Ti₃Pd₃Ge₂Si (P6̄2m, #189) / r2SCAN / modulus of rigidity 76.5 GPa / modulus of elasticity 199 GPa / Poisson ratio (ν) 0.30 / D_calc 7.71 g/cm3 / modulus of hydrostatic compression 168 GPa / universal anisotropy index (5G_V/GR + KV/KR − 6) 0.25
SrNi₄Cu₈ (I4/mmm, #139) / r2SCAN / modulus of rigidity 51.9 GPa / modulus of elasticity 137 GPa / Poisson ratio (ν) 0.32 / D_calc 8.23 g/cm3 / modulus of hydrostatic compression 128 GPa / universal anisotropy index (5G_V/GR + KV/KR − 6) 0.77